[HSE06] hexagonal BN, (O_N + V_B) complex, at the measured lattice, charge -1, spin 1/2, about C2v symmetry, nucleus: B with 3 N at 1.43 to 1.45 Å, 3.77 Å from the atom with the most spin, mean of 2 alike (remark: in a test radical the isotropic part was over 25% off the all-electron value): ¹¹B Fermi contact term A_iso = 1.87 MHz, ¹¹B anisotropic hyperfine constant b (A∥ = a + 2b) = 0.53 MHz